| compound | case | theory | remark | result |
|---|---|---|---|---|
| clean Si(001)-(2×1) surface, εxx = εyy = −1.5% | neutral Sn atom on Si's site, slab model with a 2.29 nm² lateral cell | RPBE//r2SCAN+rVV10 | r2SCAN+rVV10 missed its lab check | segregation energy from layer 9 to layer 6, negative if favorable -0.02 eV |
| H-covered Si(001)-2×1, strained by +3.0% in its plane | neutral Sb atom on Si's site, 2.51 nm² cell | HSE06-D3(BJ)//r2SCAN+rVV10 | r2SCAN+rVV10 missed its lab check; its electronic state is in doubt | segregation energy from layer 9 to layer 6, negative if favorable -0.03 eV; segregation energy from the ninth atomic layer to the top atomic layer, with that site's H gone to the gas as ½ H2 (negative if favourable) -0.80 eV |
| H-covered Si(001)-2×1 | neutral C atom on Si's site, 2.36 nm² cell | HSE06-D3(BJ)//r2SCAN+rVV10 | r2SCAN+rVV10 missed its lab check | segregation energy from layer 9 to layer 6, negative if favorable -0.03 eV |
| Ge(001)-(2×1):H | neutral Ga atom on Ge's site, slab model with a 1.28 nm² lateral cell | r2SCAN+rVV10 | this method missed its lab check | segregation energy from layer 9 to layer 6, negative if favorable 0.02 eV; segregation energy from the ninth atomic layer to the top atomic layer, with that site's H gone to the gas as ½ H2 (negative if favourable) 0.26 eV |
| H/Si(001)-(2×1) with ε∥ = −1.5% | neutral Ge atom on Si's site, slab model with a 2.29 nm² lateral cell | RPBE//r2SCAN+rVV10 | r2SCAN+rVV10 missed its lab check | segregation energy from layer 9 to layer 6, negative if favorable 0.00 eV |
| Si(001)-(2×1):H | neutral Pb atom on Si's site, simulation box cross-sectional area: 2.36 nm2 | r2SCAN+rVV10 | this method missed its lab check | segregation energy from the ninth atomic layer to the sixth atomic layer (negative if favourable) -0.02 eV |
| H/Si(001)-(2×1) with ε∥ = +3.0% | neutral Ga atom on Si's site, slab model with a 2.51 nm² lateral cell | RPBE//r2SCAN+rVV10 | r2SCAN+rVV10 missed its lab check | segregation energy from layer 9 to layer 6, negative if favorable 0.00 eV; segregation energy from the ninth atomic layer to the top atomic layer, with that site's H gone to the gas as ½ H2 (negative if favourable) -0.33 eV |
| clean Ge(001)-2×1 | neutral C atom on Ge's site, 1.28 nm² cell | HSE06-D3(BJ)//r2SCAN+rVV10 | r2SCAN+rVV10 missed its lab check | segregation energy from layer 9 to layer 6, negative if favorable -0.06 eV |
| clean Si(001)-2×1, calculated in a cell of four dimers | neutral Al atom on Si's site, 1.18 nm² cell | r2SCAN+rVV10 | this method missed its lab check; may include the trapping of the dopant's carrier | segregation energy from layer 9 to layer 6, negative if favorable 0.00 eV |
| clean Si(001)-2×1 | neutral As atom on Si's site, 2.36 nm² cell | HSE06-D3(BJ)//r2SCAN+rVV10 | r2SCAN+rVV10 missed its lab check; its electronic state is in doubt | segregation energy from layer 9 to layer 6, negative if favorable -0.13 eV |
| 2×1-reconstructed clean Ge(001) | neutral Al atom on Ge's site, slab model with a 1.28 nm² lateral cell | rev-vdW-DF2//r2SCAN+rVV10 | r2SCAN+rVV10 missed its lab check; may include the trapping of the dopant's carrier | segregation energy from layer 9 to layer 6, negative if favorable -0.01 eV |
| Ge(001)-(2×1):H | neutral B atom on Ge's site, slab model with a 1.28 nm² lateral cell | HSE06-D3(BJ)//r2SCAN+rVV10 | r2SCAN+rVV10 missed its lab check | segregation energy from layer 9 to layer 6, negative if favorable 0.01 eV; segregation energy from the ninth atomic layer to the top atomic layer, with that site's H gone to the gas as ½ H2 (negative if favourable) 0.58 eV |
| Si(001)-(2×1):Br | neutral P atom on Si's site, slab model with a 2.36 nm² lateral cell | RPBE//r2SCAN+rVV10 | r2SCAN+rVV10 missed its lab check | segregation energy from layer 9 to layer 6, negative if favorable 0.00 eV; segregation energy from the ninth atomic layer to the top atomic layer, with that site's Br gone to the gas as ½ Br2 (negative if favourable) 0.08 eV |
| 2×1-reconstructed clean Si(001) | neutral Bi atom on Si's site, slab model with a 2.36 nm² lateral cell | RPBE//r2SCAN+rVV10 | r2SCAN+rVV10 missed its lab check | segregation energy from layer 9 to layer 6, negative if favorable -0.13 eV |
| Ge(001)-(2×1):Cl | neutral Sn atom on Ge's site, slab model with a 1.28 nm² lateral cell | rev-vdW-DF2//r2SCAN+rVV10 | r2SCAN+rVV10 missed its lab check | segregation energy from layer 9 to layer 6, negative if favorable -0.01 eV |
| 2×1-reconstructed clean Ge(001) | neutral Sb atom on Ge's site, slab model with a 1.28 nm² lateral cell | HSE06-D3(BJ)//r2SCAN+rVV10 | r2SCAN+rVV10 missed its lab check | segregation energy from layer 9 to layer 6, negative if favorable -0.20 eV |